When a defect pair of beryllium replacing aluminum and beryllium replacing aluminum (Be_Al–Be_Al) in AlN (aluminum nitride) (charge -1, spin 1/2, about Cs symmetry, nucleus: Al with 4 N at 1.87 to 1.91 Å, 1.88 Å from the atom with the most spin, mean of 2 alike) is calculated with r2SCAN on HSE06 geometries (remark: the isotropic part lacks core polarization), the isotropic ²⁷Al hyperfine coupling a is -30.5 MHz and the axial ²⁷Al hyperfine coupling b (A∥ = a + 2b) is 0.80 MHz.